1. pristine (-111) facet of m-HfO2, surface O atom (bonded to 2 Hf, and to Ti of the adsorbate; 0.1 Å above the adsorbate-free surface's top heavy atom) beside intact adsorbed TiCl4, surface coverage 0.76 nm⁻²: r²SCAN+rVV10 shortest bond length O-Hf 2.13 Å, longest bond length O-Hf 2.32 Å, bond length O-Ti (to the adsorbate) 1.75 Å